Computed values

[r²SCAN-D4//ωB97X-D3(BJ)] gas-phase dissociation IrCp(C2Me2) → Ir(C2Me2) + Cp, C2Me2: 2-butyne (remark: not checked against measurements): bond dissociation energy at 0 K = 4.71 eV
[ωB97M-V//ωB97X-D3(BJ)] reaction InFI₂(g) → InI₂(g) + F(g) (remark: not checked against measurements): bond dissociation energy at 0 K = 4.47 eV
[PBE0-D3(BJ)//ωB97X-D3(BJ)] gas-phase dissociation TiCl3(acac) → TiCl3 + acac, acac: acetylacetonato (remark: not checked against measurements): bond dissociation energy at 0 K = 3.74 eV
[CCSD(T)//ωB97X-D3(BJ)] reaction SF₅Cl(g) → SF₅(g) + Cl(g) (remark: not checked against measurements): bond dissociation energy at 0 K = 2.53 eV
[B2GP-PLYP-D3(BJ)//ωB97X-D3(BJ)] gas-phase dissociation Mo(cod)(CO)2 → Mo(cod)(CO) + CO, cod: 1,5-cyclooctadiene (remark: not checked against measurements): bond dissociation energy at 0 K = 2.06 eV
[B2GP-PLYP-D3(BJ)//ωB97X-D3(BJ)] reaction Ru(C₂H₄)(CO)₄(g) → Ru(CO)₄(g) + C₂H₄(g) (remark: not checked against measurements): bond dissociation energy at 0 K = 1.25 eV
[PBE0-D3(BJ)//ωB97X-D3(BJ)] gas-phase dissociation ZrCpF → ZrCp + F (remark: not checked against measurements; a ground state's spin is unsure): bond dissociation energy at 0 K = 6.70 eV
[ωB97M-V//ωB97X-D3(BJ)] reaction MoCl₂Br₂(g) → MoClBr₂(g) + Cl(g) (remark: not checked against measurements): bond dissociation energy at 0 K = 3.33 eV
[r²SCAN-D4//ωB97X-D3(BJ)] reaction MoOCl(OH)(g) → MoO(OH)(g) + Cl(g) (remark: not checked against measurements): bond dissociation energy at 0 K = 4.36 eV
[PBE0-D3(BJ)//ωB97X-D3(BJ)] the gas-phase dissociation Sb(SH)3 → Sb(SH)2 + SH (remark: not checked against measurements): bond dissociation energy at 0 K = 2.55 eV
[r²SCAN-D4//ωB97X-D3(BJ)] reaction HfFCl(g) → HfF(g) + Cl(g) (remark: not checked against measurements): bond dissociation energy at 0 K = 5.20 eV
[PBE0-D3(BJ)//ωB97X-D3(BJ)] gas-phase dissociation BMe(OMe) → BMe + OCH3 (remark: not checked against measurements): bond dissociation energy at 0 K = 4.80 eV
[B2GP-PLYP-D3(BJ)//ωB97X-D3(BJ)] reaction HSO₂(g) → SO₂(g) + H(g) (remark: not checked against measurements): bond dissociation energy at 0 K = 0.70 eV
[CCSD(T)//ωB97X-D3(BJ)] reaction CH₂F₂(g) → CH₂F(g) + F(g) (remark: not checked against measurements): bond dissociation energy at 0 K = 5.08 eV
[B2GP-PLYP-D3(BJ)//ωB97X-D3(BJ)] gas-phase dissociation NbMe3 → NbMe2 + CH3 (remark: not checked against measurements): bond dissociation energy at 0 K = 2.76 eV
[CCSD(T)//ωB97X-D3(BJ)] reaction YCl₃(CO)(g) → YCl₃(g) + CO(g) (remark: not checked against measurements): bond dissociation energy at 0 K = 0.61 eV